Computed values

| compound | symmetry | theory | result |
|---|---|---|---|
| SnNb4Se8 | C2/m | r2SCAN+rVV10 | nearest neighbours (Nb–Se) 2.56 Å; nearest neighbours (Sn–Se) 2.92 Å |
| Ti2TaMo3 | Cmmm | r2SCAN | nearest neighbours (Ti–Mo) 2.71 Å; nearest neighbours (Ta–Mo) 2.76 Å |